Computed values

With DFT (r2SCAN), we obtain for a single F-for-O substitution in an amorphous oxide with cation composition In:Ga:Zn = 1:3:2 (fourfold O site in the pristine host, with Ga at 1.82 Å and Zn at 1.99, 2.00 and 2.02 Å) (remark: a learned potential made the glass; not checked against measurements; one site in one model) an energy of reaction of ½F2 with the oxygen vacancy of charge 0 to give a filled site of charge +1 (Fermi level at the bottom of the conduction band, negative if energetically favourable) of -4.67 eV and an energy of reaction of ½F2 with the oxygen vacancy of charge +2 to give a filled site of charge +1 (Fermi level at the bottom of the conduction band, negative if energetically favourable) of -4.53 eV.

Calculations on an O atom (of a hydroxyl; neighbours In at 2.16 Å (which has 5 O), In at 2.22 Å (6 O); H at 0.980 Å; 0.98 Å from the defect) at interstitial H (charge +1; as a hydroxyl; nearest metals Zn at 2.5 Å, In at 2.6 Å, In at 2.7 Å, In at 2.9 Å and In at 3.2 Å) in amorphous mixed oxide of indium, gallium and zinc in the atomic proportions 2:1:1 (broadening width 1 eV, energies corrected to reproduce the experimental peak in ZnO) with r2SCAN with half a core hole (remark: not checked against measurements; a learned potential made the glass) yield an O K-edge absorption cross section at the 1st of 3 peaks of 0.83 Mb, a σ_abs at O K-edge peak 2 of 3 of 1.18 Mb and an absolute height of the 3rd of 3 oxygen K-edge absorption peaks of 0.97 Mb.

With PBEsol (partly with r2SCAN force constants) + T-matrix and Boltzmann transport, we obtain for a tantalum-for-aluminum substitution in w-AlN (charge state 0, 2 unpaired spins, defect concentration 1e20 cm⁻³, at 300 K in the relaxation time approximation) (remark: the same calculation in r2SCAN missed its lab check; leaves out scattering by the defect's spin or reorientation) a ν at 50% cumulative κL of 6.9 THz and a cutoff phonon mean free path for 50% accumulation of κ_lat of 38 nm.

Calculations on the gas-phase reaction BCl2(OtBu) → BCl(OtBu) + Cl with PBE0-D3(BJ) (remark: not checked against measurements) yield a BDE at 298 K of 485.7 kJ mol⁻¹ and an entropy of reaction at 298 K and 1 bar of 148 J/(mol K).

Calculations on an O atom (neighbours Ga at 1.82 Å (which has 4 O), Zn at 1.86 Å (4 O), Zn at 1.99 Å (3 O); 2.78 Å from the defect) at interstitial H (charge -1; as H on metal; nearest metals Zn at 1.7 Å, Zn at 1.7 Å, Ga at 3.3 Å, Zn at 3.5 Å and In at 3.7 Å) in InGaZnO4 (amorphous, low density, 5.53 g/cm³) with HSE06 on r2SCAN geometries (remark: such values missed their lab check; a learned potential made the glass; usually not the lowest form at this charge) yield a ¹⁷O quadrupole coupling constant (C_Q) of 4.66 MHz and an asymmetry parameter η of the electric field gradient tensor of 0.03.

Calculations on an In atom (bonded to 6 O; 2.52 Å from the defect) at an O vacancy holding one H (charge +1; as H on metal; the missing O was bonded to 3 In; nearest metals In at 2.0 Å, In at 2.3 Å, In at 2.5 Å, Zn at 3.6 Å and In at 3.7 Å) in amorphous In-Ga-Zn oxide (In:Ga:Zn = 3:1:2) with DFT (r2SCAN) (remark: such values missed their lab check, which had only other elements; a learned potential made the glass) yield a ¹¹⁵In C_Q of -247 MHz and an asymmetry parameter η of the electric field gradient tensor of 0.38.

With DFT-PBEsol, we obtain for Ni2Si [Pnma] (remark: not checked against measurements) an EPC constant λ of 0.283, a transport electron-phonon coupling constant λtr along a of 0.303, a λtr along the b axis of 0.301, a c-axis transport electron–phonon coupling constant of 0.309 and an ω_log of 18.4 meV.

Calculations on the gas-phase reaction SiHMe(OEt)2 + H2O → SiH(OH)(OEt)2 + CH4 with transition-state theory on CCSD(T)//PBE0-D3(BJ) (remark: not checked against measurements; the barrier from the reactants' complex may be much higher) yield a log10 of the pseudo-first-order rate constant in s⁻¹ at 100 Pa of co-reactant and 200 °C of -18.1, a log10 of the pseudo-first-order rate constant in s⁻¹ at 100 Pa of co-reactant and 300 °C of -14.7 and a log10 of the pseudo-first-order rate constant in s⁻¹ at 100 Pa of co-reactant and 400 °C of -12.3.